DFT results

transition-state theory on r²SCAN+rVV10 run on Si₃₀C₁₀O₅₅H₃₀ model of organosilicate glass (SiCOH) with a methyl-to-silicon ratio of 1:3, reaction Si-O + CH3OH → Si-OCH3 + H-O of one molecule with one Si-O bond, one bond chosen as representative, 1.62 Å long, coordination 4 O at the attacked Si and 2 Si at the leaving O, angle at that O 136° (remark: not checked against measurements; the glass is a bond-switching model; may be several orders of magnitude too high; the highest of 2 saddles; no tunnelling or back reaction) finished: decadic logarithm of the rate coefficient in s⁻¹ for a molecule in the site neighbouring the bond at 25 °C = -12.0, log10 of the number of reactions per bond per second at 25 °C when equilibrated with the gas at 1 bar = -21.2
transition-state theory on r²SCAN+rVV10 run on amorphous Hf2Si2O5N2, reaction Si-N + HBr → Si-Br + H-N of one molecule with one Si-N bond, at one 1.78 Å bond picked for a low transition state, with the attacked Si bonded to 2 O and 2 N, and the leaving N to 1 Si and 3 Hf at angles of 98°, 112° and 136° to the bond (remark: not checked against measurements; a learned potential made the glass; other bonds change too; may be several orders of magnitude too high; the search is unsure in glasses with a metal; the highest of 2 saddles; includes the molecule's move from another atom, where it may react more easily; rough, as the saddle's unstable mode wasn't resolved; a higher saddle may lie on the way; no tunnelling or back reaction) finished: decadic logarithm of the rate coefficient in s⁻¹ for a molecule in the site neighbouring the bond at 25 °C = -15.0